First-principles data

When an O atom (bonded to 1 In and 2 Ga; 3.01 Å from the defect) at an O vacancy holding one H (charge +1; as H on metal; the missing O was bonded to 1 In, 1 Ga and 1 Zn; nearest metals Zn at 2.0 Å, Ga at 2.0 Å, In at 2.9 Å, Ga at 3.1 Å and Ga at 3.2 Å) in amorphous In-Ga-Zn-O (In:Ga:Zn = 1:2:1) is calculated with DFT (r2SCAN) (remark: such values missed their lab check; a learned potential made the glass), the ¹⁷O quadrupole coupling C_Q (eQV_zz/h) is 6.00 MHz and the asymmetry parameter of the nuclear quadrupole interaction is 0.15. When an O atom (bonded to 1 In, 2 Ga and 1 Zn; 2.75 Å from the defect) at an O vacancy with one H 2.9 Å away (charge -1; as H on metal; the missing O was bonded to 1 In and 2 Ga; the metals nearest to the vacant site are Ga at 1.4 Å, Ga at 1.6 Å, In at 2.2 Å, Ga at 2.8 Å and Ga at 3.5 Å) in amorphous In-Ga-Zn oxide (In:Ga:Zn = 2:3:1) is calculated with HSE06 on r2SCAN geometries (remark: such values missed their lab check; a learned potential made the glass; metals trap two of the electrons, and in HSE06 such forms are almost never as stable as charge +1), the ¹⁷O quadrupole coupling C_Q (eQV_zz/h) is -3.10 MHz.